PBEsol predicts that Zr4CN3 [I4/mmm] has a shear elastic modulus of 171 GPa and a Young modulus of 421 GPa. r2SCAN+rVV10 gives In2Ru [Fddd] a shear elastic modulus of 57 GPa and a Young modulus of 151 GPa. r2SCAN predicts that Ti2O3 [Immm] has a shear elastic modulus of 103 GPa and a Young modulus of 260 GPa. Measurements on Ti2O3 (R-3c) find a shear modulus of 94.5 GPa. r2SCAN gives Ni5Te4 [Pmm2] a shear elastic modulus of 36 GPa and a Young modulus of 90 GPa. PBEsol predicts that Fe4Li2B5 [Fmmm] has a shear elastic modulus of 91 GPa and a Young modulus of 236 GPa. r2SCAN gives ScVC2 [Pnma] a shear elastic modulus of 117 GPa and a Young modulus of 295 GPa. r2SCAN gives LuN [Fm-3m] a shear elastic modulus of 155 GPa and a Young modulus of 364 GPa. r2SCAN predicts that Re2MoCa2O12 [C2/c] has a shear elastic modulus of 25 GPa and a Young modulus of 63 GPa. r2SCAN predicts that Ba3ScGe [P4/nmm] has a shear elastic modulus of 12 GPa and a Young modulus of 28 GPa. r2SCAN+rVV10 gives HgSb2 [P-3m1] a shear elastic modulus of 17 GPa and a Young modulus of 43 GPa. r2SCAN predicts that PdLu2Si3 [Pmma] has a shear elastic modulus of 68 GPa and a Young modulus of 170 GPa. PBEsol gives HgScHo [Pnma] a shear elastic modulus of 36 GPa and a Young modulus of 93 GPa. r2SCAN+rVV10 predicts that RuLi4H6 [R-3c] has a shear elastic modulus of 29 GPa and a Young modulus of 69 GPa. r2SCAN+rVV10 gives AlSi2C2N [P3m1] a shear elastic modulus of 171 GPa and a Young modulus of 408 GPa. r2SCAN+rVV10 gives Zn11(CN2)10(OH)F [Imm2] a shear elastic modulus of 14 GPa and a Young modulus of 40 GPa. r2SCAN gives Rb3Te [Pnma] a shear elastic modulus of 3 GPa and a Young modulus of 8 GPa. r2SCAN predicts that Al10NiMgTl2F36 [P3m1] has a shear elastic modulus of 50 GPa and a Young modulus of 123 GPa. r2SCAN+rVV10 predicts that SnZnO2 [Cmc21] has a shear elastic modulus of 24 GPa and a Young modulus of 62 GPa. r2SCAN gives Ti3Mn5GeO18 [Cm] a shear elastic modulus of 80 GPa and a Young modulus of 210 GPa. r2SCAN predicts that Li3Ni7TiO11 [P1] has a shear elastic modulus of 97 GPa and a Young modulus of 245 GPa. r2SCAN predicts that AgMgP [P-43m] has a shear elastic modulus of 26 GPa and a Young modulus of 70 GPa. r2SCAN predicts that Be2AsN3 [Imm2] has a shear elastic modulus of 166 GPa and a Young modulus of 392 GPa. r2SCAN+U predicts that Cr3In3Fe2Hg4O16 [R-3m] has a shear elastic modulus of 44 GPa and a Young modulus of 121 GPa. r2SCAN+rVV10 gives rock-salt LaTe [Fm-3m] a shear elastic modulus of 24 GPa and a Young modulus of 64 GPa.